Simulation summary

the ordered In$_{0.5}$Ga$_{0.5}$As$_{0.5}$Sb$_{0.5}$ (010) surface (Cm, #8) (slab thickness = 6.5 Å) was studied in PBEsol, where its surface energy γ equals 0.52 J/m2.
the Ni$_{2}$CoFe$_{2}$ (10$\bar{1}$1) surface (R$\bar{3}$m, #166) (slab thickness = 6.4 Å) was studied in r2SCAN, where its surface energy γ equals 2.44 J/m2.
The (110) surface of BiAsSe (Pnma) (7.0 Å film) was studied in r2SCAN, where its surface energy γ equals 0.37 J/m2.
Within HSE06, the (001) surface of gamma-MnO2 (C2/m) (10.5 Å film) (remark: not the ground state) is found to have a surface energy γ of 0.87 J/m2.
the Pd$_{2}$YSi$_{2}$ (100) surface (I4/mmm, #139) (slab thickness = 8.2 Å) was studied in PBEsol, where its surface energy γ equals 1.76 J/m2.
The (010) surface of ScTaCo2Bi2 (Pmn21) (8.6 Å film) was studied in SG4 (remark: doubtful: it includes the strain energy of another functional's geometry), where its surface energy γ equals 1.93 J/m2.
the Au$_{2}$RhSc (100) surface (I$\bar{4}$m2, #119) (slab thickness = 4.0 Å) was studied in BLYP (remark: doubtful: it includes the strain energy of another functional's geometry), where its surface energy γ equals 1.05 J/m2.
the Pd$_{3}$Ir (100) surface (I4/mmm, #139) (slab thickness = 5.8 Å) was studied in r2SCAN, where its surface energy γ equals 2.03 J/m2.